Simulation summary

benzaldehyde adsorbed on dried amorphous SiO2, with strained, exposed Si and 1.4 free OH per nm² (coverage 0.69 per nm², reacted: its O on 1 Si, 1 of its C on 1 O, inserted into a surface bond, and in the surface 1 Si-O bond opened) was studied in rev-vdW-DF2//r²SCAN+rVV10 (remark: the same calculation in r2SCAN+rVV10 missed its lab check; one small patch, and a learned potential made the glass; the surface is metastable, as it has a lower form; other products may be lower), where its adsorption energy of the reacted state relative to the gas-phase molecule (negative if exothermic) equals -1.78 eV.

MoOCl4 adsorbate on a bare silicon (100) substrate, p(2×2) buckled-dimer surface (coverage 0.85 per nm², reacted: split into MoOCl2 (on Si) and 2 × Cl (on Si), 2 Mo-Cl bonds opened) was studied in r²SCAN+rVV10 (remark: this method missed its lab check; other products may be lower), where its adsorption energy of the reacted state relative to the gas-phase molecule (negative if exothermic) equals -5.29 eV.

CO2/a-HfO2 with 6.7 surface OH groups per nm² (coverage 0.84 per nm², reacted: CHO3 (with OH from the surface, on Hf)) was studied in rev-vdW-DF2//r²SCAN+rVV10 (remark: not checked against measurements; one small patch, and a learned potential made the glass; other products may be lower), where its adsorption energy of the reacted state relative to the gas-phase molecule (negative if exothermic) equals -0.45 eV.